Computed values

gaseous TeMe2, name: dimethyltellurium by G0W0@ωB97X-D3(BJ)//ωB97X-D3(BJ) (remark: not checked against measurements) => binding energy of occupied level 8, counted from the highest, with levels of like energy grouped 23.3 eV
gaseous Sn(vinyl)4, name: tetravinyltin by G0W0@ωB97X-D3(BJ)//ωB97X-D3(BJ) (remark: not checked against measurements) => binding energy of occupied level 8, counted from the highest, with levels of like energy grouped 15.5 eV, binding energy of occupied level 9, counted from the highest, with levels of like energy grouped 16.4 eV, binding energy of occupied level 10, counted from the highest, with levels of like energy grouped 18.6 eV, binding energy of occupied level 11, counted from the highest, with levels of like energy grouped 19.1 eV, binding energy of occupied level 12, counted from the highest, with levels of like energy grouped 23.9 eV